First-principles data

r2SCAN molecular dynamics run on bare α-quartz SiO2(0001) with surface bonds closed into ≡Si–O–Si≡ bridges, one impact of a neutral 25 eV Ne atom, incident along the normal, aimed at a point 0.1 Å from the highest Si atom, on a line that passes 1.57 Å from O at the top and 1.51 Å from O 0.1 Å below the top, slab at 0 K, depths below the host's highest atom, negative above it (remark: one trajectory, not a mean) finished: gain in potential energy (at 36.2 fs) = 9.10 eV, gain in potential energy (at 44.9 fs) = 11.10 eV, gain in potential energy (at 85.2 fs) = 9.90 eV, gain in potential energy (at 253.5 fs) = 5.85 eV
r2SCAN molecular dynamics run on (111)-oriented copper with 6.1 × 10¹⁴ chlorine atoms/cm² added to its bare surface, recoil ejection of CuCl from the surface, outward-normal kick to the whole CuCl group incl. shared ligands, 9 Cu-Cu and 2 Cl-Cu bonds to the surface, Cu 1.86 Å below the highest atom, 0.66 nm² cell, 0 K, single trajectory at 6.766 eV recoil finished: gain in potential energy (at 15.18 fs) = 0.62 eV, gain in potential energy (at 30.37 fs) = 1.31 eV, gain in potential energy (at 45.85 fs) = 1.92 eV, gain in potential energy (at 62.72 fs) = 2.73 eV, gain in potential energy (at 81.31 fs) = 3.14 eV, gain in potential energy (at 103.49 fs) = 3.67 eV
r2SCAN molecular dynamics run on Si(100)-(2×1) with Br-saturated dimers (1 Br on each dimer Si), one impact of a neutral 5 eV Cl atom, incident along the surface normal, aim point 0.1 Å from the topmost Si, trajectory 0.77 Å from Br (2.1 Å above the top) and 0.10 Å from a top Si, T = 0 K, depth measured down from the topmost host atom (negative above) (remark: one trajectory, not a mean) finished: gain in potential energy (at 78.4 fs) = 0.30 eV, gain in potential energy (at 98.9 fs) = 0.55 eV, gain in potential energy (at 119.8 fs) = 0.90 eV, gain in potential energy (at 140.8 fs) = 1.41 eV, gain in potential energy (at 182.8 fs) = 2.51 eV, gain in potential energy (at 203.8 fs) = 2.66 eV
r2SCAN molecular dynamics run on aminated monoclinic HfO2(001), with 3.8 bridging NH2 and 3.8 bridging OH per nm², recoil ejection of Hf(NH2) from the surface, kick along the outward normal to the group Hf(NH2) as a whole with ligands that it shared with its neighbours, which has 5 Hf-O and 1 N-Hf bonds to the surface and whose Hf lies 2.15 Å below the highest atom, 1.06 nm² cell at 0 K, one trajectory after a recoil of 14.65 eV (remark: may be off, as the trajectory didn't conserve energy well) finished: gain in potential energy (at 14.8 fs) = 1.90 eV, gain in potential energy (at 29.8 fs) = 3.79 eV, gain in potential energy (at 46.3 fs) = 5.71 eV, gain in potential energy (at 65.8 fs) = 8.00 eV, gain in potential energy (at 92.8 fs) = 9.90 eV, gain in potential energy (at 128.8 fs) = 10.28 eV
r2SCAN molecular dynamics run on bare amorphous Al2O3, one impact of a neutral 25 eV Ar atom, incident along the normal, aimed at a point 0.1 Å from the highest Al atom, on a line that passes 0.10 Å from Al 0.5 Å below the top and 1.69 Å from O at the top, slab at 0 K, depths below the host's highest atom, negative above it (remark: one trajectory, not a mean; a learned potential made the glass) finished: gain in potential energy (at 56 fs) = 11.22 eV, gain in potential energy (at 81.4 fs) = 12.54 eV, gain in potential energy (at 106.4 fs) = 13.12 eV, gain in potential energy (at 131.2 fs) = 12.95 eV, gain in potential energy (at 174.1 fs) = 11.16 eV
r2SCAN molecular dynamics run on initially bare W(110), then modified (added O: 10.6 per nm²), recoil ejection of W from the surface, kick along the outward normal to the W atom, which has 10 W-W and 3 W-O bonds to the surface and lies 1.16 Å below the highest atom, 0.85 nm² cell at 0 K, one trajectory after a recoil of 17.97 eV finished: gain in potential energy (at 13.65 fs) = 1.94 eV, gain in potential energy (at 25.17 fs) = 3.12 eV, gain in potential energy (at 39.76 fs) = 5.20 eV, gain in potential energy (at 52.59 fs) = 5.68 eV, gain in potential energy (at 69.16 fs) = 7.39 eV, gain in potential energy (at 86.98 fs) = 10.09 eV
r2SCAN molecular dynamics run on surface formed when 4.7 Cl atoms per nm² are added to clean Ge(100) with p(2×2) dimer buckling, recoil ejection of Cl from the surface, one trajectory with 4.054 eV imparted along the outward normal to the topmost atom, Cl, held to the surface by 1 Cl-Ge bond, 1.28 nm² surface cell at 0 K finished: gain in potential energy (at 13.15 fs) = 1.01 eV, gain in potential energy (at 25.11 fs) = 1.89 eV, gain in potential energy (at 43.21 fs) = 2.68 eV, gain in potential energy (at 67.1 fs) = 3.16 eV, gain in potential energy (at 93.89 fs) = 3.40 eV
r2SCAN molecular dynamics run on single WSe2 sheet, one impact of a neutral 15 eV Ar atom, θ = 0°, impact point 0.1 Å from the topmost atom, Se, trajectory 0.10 Å from top-level Se and 1.81 Å from W lying 1.7 Å beneath the top, T = 0 K, depth measured downward from the host's top atom, negative above it (remark: one trajectory, not a mean) finished: gain in potential energy (at 1.3 fs) = -0.01 eV, gain in potential energy (at 8.9 fs) = 0.07 eV, gain in potential energy (at 16.6 fs) = 0.89 eV, gain in potential energy (at 25 fs) = 5.47 eV, gain in potential energy (at 31.4 fs) = 10.45 eV, gain in potential energy (at 49.9 fs) = 7.40 eV
r2SCAN molecular dynamics run on initially bare Al(100), then modified (added Cl: 6.3 per nm²), recoil ejection of AlCl from the surface, kick along the outward normal to the group fragment of 1 Al and 1 Cl as a whole with ligands that it shared with its neighbours, which has 7 Al-Al and 1 Cl-Al bonds to the surface and whose Al lies 5.03 Å below the highest atom, 1.27 nm² cell at 0 K, one trajectory after a recoil of 4.885 eV finished: gain in potential energy (at 14.59 fs) = 0.39 eV, gain in potential energy (at 26.99 fs) = 0.99 eV, gain in potential energy (at 43.02 fs) = 1.76 eV, gain in potential energy (at 63.32 fs) = 2.45 eV, gain in potential energy (at 86.59 fs) = 3.10 eV, gain in potential energy (at 109.96 fs) = 3.38 eV
r2SCAN molecular dynamics run on AlN(0001) with 0.75 ML NH2 and 0.25 ML NH3 on top Al sites, one impact of a neutral 25 eV Ar atom, normal impact, aimed 0.1 Å from the top Al atom, perpendicular distances of the path 0.75 Å to H 0.6 Å above the top and 0.90 Å to H 0.5 Å above the top, slab temperature 0 K, depth zero at the host's highest atom, positive into the slab, negative above (remark: the total energy wasn't well conserved; one trajectory, not a mean) finished: gain in potential energy (at 1.2 fs) = -0.02 eV, gain in potential energy (at 7.1 fs) = 0.18 eV, gain in potential energy (at 13 fs) = 2.09 eV, gain in potential energy (at 20.3 fs) = 8.46 eV, gain in potential energy (at 32.4 fs) = 9.06 eV, gain in potential energy (at 56.9 fs) = 14.32 eV
r2SCAN molecular dynamics run on adsorbate-free Mo(110), one impact of a neutral 50 eV Ar atom, target at 0 K, bombarded at 55° to the normal, line of incidence 1.26 and 1.00 Å from two Mo atoms in the top surface plane, depth zero at the highest host atom, negative on the vacuum side (remark: one trajectory, not a mean) finished: gain in potential energy (at 26 fs) = 2.17 eV, gain in potential energy (at 30.4 fs) = 6.84 eV, gain in potential energy (at 40.1 fs) = 9.00 eV, gain in potential energy (at 45.5 fs) = 18.90 eV, gain in potential energy (at 51.7 fs) = 6.34 eV, gain in potential energy (at 68.1 fs) = 10.30 eV
r2SCAN molecular dynamics run on monoclinic ZrO2(-111), starting from the bare surface, with 2 Cl put in place of O at 3.0 per nm², recoil ejection of ZrCl from the surface, 21.91 eV outward normal kick, whole ZrCl moiety with shared ligands, anchored by 4 Zr-O, 1 Zr-Cl and 1 Cl-Zr bonds, Zr 2.35 Å below the highest atom, 1.33 nm² cell, 0 K, 1 trajectory finished: gain in potential energy (at 9.17 fs) = 1.75 eV, gain in potential energy (at 19.05 fs) = 4.27 eV, gain in potential energy (at 29.54 fs) = 6.01 eV, gain in potential energy (at 40.68 fs) = 7.23 eV, gain in potential energy (at 54.04 fs) = 8.12 eV, gain in potential energy (at 70.72 fs) = 9.49 eV
r2SCAN molecular dynamics run on β-Si3N4(0001) with 6.0 NH2 and 6.0 NH per nm², after adding 5.3 HCl per nm², one impact of a neutral 50 eV Ar atom, normal impact, aimed 0.1 Å from the top Si atom, perpendicular distances of the path 1.22 Å to H 4.1 Å above the top and 0.33 Å to H 3.1 Å above the top, slab temperature 0 K, depth zero at the host's highest atom, positive into the slab, negative above (remark: the total energy wasn't well conserved; one trajectory, not a mean) finished: gain in potential energy (at 0.8 fs) = -0.01 eV, gain in potential energy (at 5 fs) = 0.03 eV, gain in potential energy (at 9.2 fs) = 0.64 eV, gain in potential energy (at 13.4 fs) = 3.98 eV, gain in potential energy (at 17.7 fs) = 10.21 eV, gain in potential energy (at 18.6 fs) = 10.68 eV
r2SCAN molecular dynamics run on bare InP(110) surface, recoil ejection of P from the surface, one trajectory, P atom with 3 P-In bonds to the surface, 0.01 Å down from the highest atom, given 7.278 eV at 25° from the outward surface normal, random unshadowed azimuth, cell area 1.47 nm², T = 0 K finished: gain in potential energy (at 109.46 fs) = 5.05 eV
r2SCAN molecular dynamics run on monolayer of MoS2, then modified (S replaced by 2 O: 8.6 per nm²), recoil ejection of MoO from the surface, 11.96 eV outward normal kick, whole MoO moiety with shared ligands, anchored by 3 Mo-S, 3 Mo-O and 1 O-Mo bonds, Mo 3.35 Å below the highest atom, 1.40 nm² cell, 0 K, 1 trajectory finished: gain in potential energy (at 125.77 fs) = 8.32 eV, gain in potential energy (at 167.59 fs) = 8.81 eV, gain in potential energy (at 221.59 fs) = 8.95 eV
r2SCAN molecular dynamics run on bare In0.5Ga0.5As(110) surface, recoil ejection of In from the surface, PKA: In with 3 In–As bonds to the surface, depth from topmost atom: 0.71 Å, E_PKA = 6.059 eV, direction: outward normal, cell: 1.46 nm², temperature: 0 K, one trajectory finished: gain in potential energy (at 16.68 fs) = 0.53 eV, gain in potential energy (at 35.16 fs) = 1.45 eV, gain in potential energy (at 52.34 fs) = 2.12 eV, gain in potential energy (at 74.9 fs) = 2.48 eV, gain in potential energy (at 98.77 fs) = 2.87 eV, gain in potential energy (at 119.97 fs) = 3.28 eV
r2SCAN molecular dynamics run on single WS2 sheet, one impact of a neutral 15 eV Ar atom, normal impact, line of incidence missing the top S by 0.49 Å and the W 1.6 Å below the top by 1.42 Å, substrate at 0 K, z measured downward from the highest host atom, z < 0 above (remark: one trajectory, not a mean) finished: gain in potential energy (at 578.9 fs) = 4.39 eV